Simulation summary

trigonal O8 Si1 Sr1 Ta1 V1 in P3
functional: DFT-PBEsol
density: 4.750 g/cm³
mean distance to the nearest neighbour: 1.804 Å
lattice constant a: 5.427 Å
lattice constant c: 6.518 Å
mean distance from the Ta site to its 4 nearest neighbours: 1.823 Å

monoclinic Ge4 Pt1 S2 Te3 in Cm
functional: DFT-r2SCAN
remark: doubtful: it includes the strain energy of another functional's geometry
formation energy: -0.01 eV per atom

Cs4Au2AsP in Amm2
functional: DFT-PBEsol
formation energy: -0.48 eV per atom

hexagonal Cu1 Si1 Ta1 in P6$_{3}$/mmc
functional: DFT-r2SCAN
calculated band gap: 0.00 eV

Ga3Al3Sb2PAs3 in Cm, +1.5% uniaxial strain along [100]
functional: SCAN
calculated band gap: 1.07 eV

tetragonal Li1 Ni5 P1 in P4/mmm, +3% [110] uniaxial strain
functional: DFT (LDA)
density of states within about 0.2 eV of the Fermi level: 1.175 states/eV per atom
largest spin moment on one atom: 0.000 μB

rhombohedral O1 Si1 Y1 in R-3m
functional: vdW-DF2
calculated smallest direct gap: 1.072 eV

CsK2I3 in P-3m1
functional: vdW-DF-cx
volume: 47.7 Å³ per atom

trigonal C4 Cr1 Ta1 Ti4 in P3m1
functional: HISS
density of states within about 0.2 eV of the Fermi level: 0.286 states/eV per atom
spin polarisation near the Fermi level: 18.85 %

tetragonal In3 P2 Sb1 in I4/mmm, under 3 GPa
functional: DFT-PBEsol
density of states within about 0.2 eV of the Fermi level: 0.480 states/eV per atom

orthorhombic Au2 Ba1 Sn1 Sr1 in Imm2, Imm2 ordering, 47% unlike pairs
functional: rev-vdW-DF2
density of states within about 0.4 eV of the Fermi level: 0.403 states/eV per atom

orthorhombic Hg1 Pb1 Se4 Sn2 in Imma, Imma ordering, 62% unlike pairs
functional: PET-OMat-S (machine-learned potential)
transverse speed of sound in a polycrystal: 1.438 km/s
elastic Debye temperature: 159.4 K

tetragonal Au4 Ba2 Cu1 Ge3 in P-4m2
functional: DFT-PBEsol
density of states within about 0.2 eV of the Fermi level: 0.411 states/eV per atom

tetragonal As1 O8 Sc2 V1 in I-4, uniaxial strain ∥ [001]: +2%, transverse dimensions constant
functional: DFT-r2SCAN
remark: doubtful
hole mass (harmonic mean over directions): 2.634 m_e

carbon dioxide-I
functional: DFT (LDA)
mean electron effective mass: 0.77 electron masses

cubic Cu1 La1 O3 in Pm-3m
functional: DFT-PBEsol
formation energy: -2.11 eV per atom